| compound | space group | case | functional | remark | result |
|---|---|---|---|---|---|
| Sn3GeSi10 | #160 | Va_Si⁰ (site 7 of 10), pure-element reservoirs, 42-atom supercell | HSE06 | doubtful: it includes the strain energy of another functional's geometry | formation energy E_f 1.77 eV |
| VSi2O6 | #15 | - | HSE12s | - | calculated band gap 3.42 eV |
| ordered Pb2CdO2Br0.5Cl1.5 | #1 | - | r2SCAN+rVV10 | - | harmonic average of the effective mass of holes over crystal directions 1.281 mₑ; excess enthalpy over a mechanical mixture of C2/m Pb2CdO2Cl2 and C2/m Pb2CdO2Br2 1.480 meV atom⁻¹ |
| L12 PtCu3 | - | (111)-oriented surface, film thickness 8.5 Å | AM05 | - | work function 4.94 eV |
| Ba2Ta2O7 | C2/m | - | HSE06 | - | average volume per atom 20.6 Å³/atom |
| SrCu2As2 | P4/nmm | (100) surface, 10.6 Å film | r2SCAN | - | work function 3.93 eV |
| WCo2Ni | #139 | (100)-oriented surface, film thickness 9.0 Å | r2SCAN | - | density of states N(E) averaged over approximately E_F ± 0.2 eV 1.306 states/eV per atom |
| Mn3Au4 | #139 | - | r2SCAN | not the ground state | elastic constant C13 89.97 GPa; elastic constant C33 198.3 GPa; elastic constant C44 52.20 GPa; maximum site-projected spin moment 4.253 Bohr magnetons; isotropic Poisson ratio (VRH) 0.389 |
| CrIr4 | - | (110) thin film, ≈8-Å-thick layer, film plane {210} in the underlying cubic frame, outermost Ir exchanged for Co | PBEsol | - | mean nearest-neighbour (NN) spacing 2.477 angstrom; distance between the outermost atomic planes 7.024 angstrom; first-neighbor distance from a substitutional site to the film's host atoms 2.407 angstrom |
| MgLi2SiSe3S | #8 | - | HSE06 | - | electron effective mass 0.27 mₑ |
| Pd6AuZn2 | - | (010) thin film, ~11 Å thick ({001} of the parent tetragonal lattice), outermost Pd replaced by Ni | HSE06 | - | density of states N(E) averaged over approximately E_F ± 0.2 eV 0.287 states/eV per atom; near-E_F spin polarization -8.27 %; maximum site-projected spin moment 0.990 Bohr magnetons |
| Mg2Hf2ZnCd3 | Fmmm | - | r2SCAN | - | density of states N(E) averaged over approximately E_F ± 0.4 eV 0.395 states/eV per atom; excess enthalpy over a mechanical mixture of P4/mmm MgHfZn2 and P4/mmm MgHfCd2 23.73 meV atom⁻¹ |
| ZrCrAlC | P-6m2 | (11-20) surface, 7.7 Å film | BEEF-vdW | doubtful | density of states N(E) averaged over approximately E_F ± 0.2 eV 0.645 states/eV per atom; near-E_F spin polarization 9.79 %; maximum site-projected spin moment 1.992 Bohr magnetons |
| Y4Al3Zn3 | #38 | - | PBEsol | - | density of states N(E) averaged over approximately E_F ± 0.4 eV 0.720 states/eV per atom; excess enthalpy over a mechanical mixture of Cmcm Y2Al3 and Cmcm Y2Zn3 -10.65 meV atom⁻¹ |
| WPt4 | #87 | (110)-oriented surface, film thickness 13.2 Å | MGGAC | - | density of states N(E) averaged over approximately E_F ± 0.2 eV 0.727 states/eV per atom |
| SnSTe | #5 | H_i⁰, 24 atoms per supercell | HSE06 | - | density of states N(E) averaged over approximately E_F ± 0.4 eV 0.147 states/eV per atom |
| AgBSe2 | P1 | Br substituting for Se (site 2 of 4), 1 in 16 | PBEsol | - | substitution energy E_sub 0.80 eV |
| Hg3SeTe2 | #44 | (010)-oriented surface, film thickness 20.3 Å | r2SCAN+D3(BJ)-ATM+SOC | doubtful: it includes the strain energy of another functional's geometry | E_surf 0.24 J m⁻² |
| IrAl2 | #189 | (10-10)-oriented surface, film thickness 6.1 Å | HSE06 | doubtful: it includes the strain energy of another functional's geometry | E_surf 2.00 J m⁻² |
| CuZnAs | #36 | Si_As, sublattice concentration 1/8 | HSE06 | - | substitution energy E_sub 0.83 eV |
| SnGeSi2O8 | P2 | neutral Si vacancy (site 2 of 2), 24-atom cell, from the pure elements | LDA | doubtful: it includes the strain energy of another functional's geometry | formation energy E_f 14.93 eV |
| MnFe4Ni5 | P4/m | (110) surface, 11.7 Å film | PBEsol | - | E_surf 2.92 J m⁻² |
| NaPdPS4 | Fmmm | neutral S vacancy, 28-atom cell | HSE06 | - | calculated largest gap near E_F 2.127 eV; calculated HOMO-LUMO gap 2.127 eV |
| ordered In0.75Ga0.25As0.25Sb0.75 | #160 | (11-20)-oriented surface, film thickness 6.7 Å | r2SCAN+D3(BJ) | doubtful: it includes the strain energy of another functional's geometry | E_surf 0.60 J m⁻² |
| CaGe2O5 | P-1 | Pt substituting for Ca, 1 in 4 | optB88-vdW | doubtful: it includes the strain energy of another functional's geometry | substitution energy E_sub 8.67 eV |
| InGa5P6 | Pmm2 | neutral In-on-Ga antisite (site 2 of 3), 24-atom cell | HSE06 | - | calculated largest gap near E_F 2.128 eV; calculated HOMO-LUMO gap 2.128 eV |
| Ga6N3P2As | #21 | - | HISS | - | calculated largest gap near E_F 2.162 eV; calculated HOMO-LUMO gap 2.162 eV |
| Ca2SF2 | #164 | (10-11)-oriented surface, film thickness 9.0 Å | PBEsol | - | conduction band minimum below the vacuum level 1.19 eV |
| Bi2O2Te | I4/mmm | Se substituting for O, 1 in 10 | TPSSh | - | calculated largest gap near E_F 0.500 eV; calculated HOMO-LUMO gap 0.500 eV |
| Zr2Sn2PtS10 | #164 | In_Zr, sublattice concentration 1/6 | OFR2 | - | calculated HOMO-LUMO gap 0.000 eV |
| La2ScZn3Ga4 | #21 | Sn_Zn (4-fold site), sublattice concentration 1/9 | r2SCAN | - | lattice parameter a 6.194 angstrom; unit cell dimension b 6.171 angstrom; c lattice constant 10.97 angstrom; avg. dopant–NN distance (4 neighbors) 2.831 angstrom; atomic volume change ΔΩ/Ω_0 1.354 % |
| BaPtIn5 | #123 | Va_Ba⁰, 28 atoms per supercell | r2SCAN | - | density of states N(E) averaged over approximately E_F ± 0.4 eV 0.382 states/eV per atom |